Simulation summary

Within hybrid DFT (HSE06), BaSr4SnS6 [C2/m] is found to have an average distance d_avg from Ba to the 6 nearest atoms of 3.111 Å and an average distance d_avg from Sr to the 6 nearest atoms of 3.029 Å.

Within hybrid DFT (HSE06), Cs4BaCaCl4IBr3 [Amm2] is found to have an average distance d_avg from Ba to the 6 nearest atoms of 3.043 Å.

Ba2SrMg2As4 [C2/m] was studied in DFT (r2SCAN), where its average distance d_avg from Ba to the 6 nearest atoms equals 3.428 Å and its average distance d_avg from Sr to the 6 nearest atoms equals 3.238 Å.

Within hybrid DFT (HSE06), BaSr7Pb2Te10 [Amm2] is found to have an average distance d_avg from Ba to the 6 nearest atoms of 3.389 Å.

Ba5CaAs6 [Amm2] was studied in DFT (r2SCAN), where its average distance d_avg from Ba to the 6 nearest atoms equals 3.356 Å.

Within DFT (r2SCAN), Sr2Ba3CdPb2Te8 [C2/m] is found to have an average distance d_avg from Ba to the 6 nearest atoms of 3.446 Å and an average distance d_avg from Cd to the 6 nearest atoms of 3.290 Å.

Within DFT (r2SCAN), BaSr2Mg2As4 [C2/m] is found to have an average distance d_avg from Ba to the 6 nearest atoms of 3.283 Å and an average distance d_avg from Sr to the 6 nearest atoms of 3.305 Å.